rhombohedral Ti3MoC4 (R-3m) by r²SCAN → shear modulus 209 GPa, Young's modulus 504 GPa, Poisson ratio 0.21, density 5.88 g/cm³, hydrostatic bulk modulus 286 GPa, universal anisotropy index 0.04
RbGdSe2 (R-3m) by r2SCAN+rVV10 → shear modulus 24.9 GPa, Young's modulus 61.9 GPa, Poisson ratio 0.24, density 5.41 g/cm³, hydrostatic bulk modulus 40.4 GPa, universal anisotropy index 0.72
tetragonal Y2MnO4(AsO4) (I-4m2) by r2SCAN+U → shear modulus 55.1 GPa, Young's modulus 146 GPa, Poisson ratio 0.32, density 4.61 g/cm³, hydrostatic bulk modulus 134 GPa, universal anisotropy index 2.3
hexagonal PbNb3S6 (P6_3/mcm) by r²SCAN → shear modulus 42.5 GPa, Young's modulus 106 GPa, Poisson ratio 0.24, density 5.12 g/cm³, hydrostatic bulk modulus 66.1 GPa, universal anisotropy index 0.74